First-principles data

PdZrMg in P31m, no. 157, Ta_Zr, 1 in 9 | MN15-L | density of electronic states g(E) within roughly 0.4 eV on either side of the Fermi level: 0.900 states/eV per atom
La3RhIn3Si2 in P31m, Al substituting for In, 1 in 9 | r²SCAN | density of electronic states g(E) within roughly 0.4 eV on either side of the Fermi level: 0.399 states/eV per atom
Au2Mg2Ba2Si3Ge in C2, no. 5 | MS2 | density of electronic states g(E) within roughly 0.4 eV on either side of the Fermi level: 0.288 states/eV per atom
ordered Hf0.125Zr0.875N in C2/m, no. 12, Se_N (site 4 of 4), 1 in 24 | r²SCAN | density of electronic states g(E) within roughly 0.4 eV on either side of the Fermi level: 0.332 states/eV per atom
Mg4PdZn2 in R-3m | r2SCAN+rVV10 | density of electronic states g(E) within roughly 0.4 eV on either side of the Fermi level: 0.307 states/eV per atom
InZr4N3 in P6_3/mmc, no. 194 | r2SCAN+SOC | density of electronic states g(E) within roughly 0.4 eV on either side of the Fermi level: 0.271 states/eV per atom
KBa3Nb4O12 in P4/mmm, Cl substituting for O (site 3 of 3), 1 in 24 | HSE06 | density of electronic states g(E) within roughly 0.4 eV on either side of the Fermi level: 0.211 states/eV per atom
Sn2Ag8Mg in P-1, no. 2 | HSE06 | density of electronic states g(E) within roughly 0.4 eV on either side of the Fermi level: 0.242 states/eV per atom
Ti2Mo2Ru in I4/mmm, Sc substituting for Ti, 1 in 10 | r2SCAN+D3(BJ)-ATM | density of electronic states g(E) within roughly 0.4 eV on either side of the Fermi level: 0.569 states/eV per atom
Ti5Sn3 in P63/mcm, Lu substituting for Sn, 1 in 12 | LDA | density of electronic states g(E) within roughly 0.4 eV on either side of the Fermi level: 1.061 states/eV per atom
Cu3Ag5Co4 in P3m1, no. 156, Au_Ag (site 5 of 5), 20% Au | TASK | density of electronic states g(E) within roughly 0.4 eV on either side of the Fermi level: 0.564 states/eV per atom | near-EF spin polarization: -56.43 % | total magnetization of the cell: 7.895 Bohr magnetons | maximum local spin moment: 2.069 Bohr magnetons
CuRh2Si in Fm-3m, no. 225, Mn_Cu, 1 in 8 | HSE06 | density of electronic states g(E) within roughly 0.4 eV on either side of the Fermi level: 0.232 states/eV per atom | near-EF spin polarization: -8.67 % | total magnetization of the cell: 5.651 Bohr magnetons | maximum local spin moment: 4.177 Bohr magnetons
MgNi4Ga3 in R-3m, In substituting for Ga (8-fold site), 1 in 12 | PBEsol | density of electronic states g(E) within roughly 0.4 eV on either side of the Fermi level: 0.487 states/eV per atom
hexagonal pentatitanium trisilicide, Ag_Ti (8-fold site), 1 in 30 | r²SCAN | density of electronic states g(E) within roughly 0.4 eV on either side of the Fermi level: 0.659 states/eV per atom
W2Ta5Ti5 in C2/m, no. 12 | r²SCAN | density of electronic states g(E) within roughly 0.4 eV on either side of the Fermi level: 1.272 states/eV per atom
Mg15Co in P-6m2 | PBEsol | density of electronic states g(E) within roughly 0.4 eV on either side of the Fermi level: 0.525 states/eV per atom | near-EF spin polarization: -25.77 % | maximum local spin moment: 1.028 Bohr magnetons